1. Pd2AgSn [P4/mmm]: optPBE-vdW (remark: doubtful: it relaxed to a cell whose proportions differ from the given one's by over 8%) mean atomic volume 17.6 Å3/atom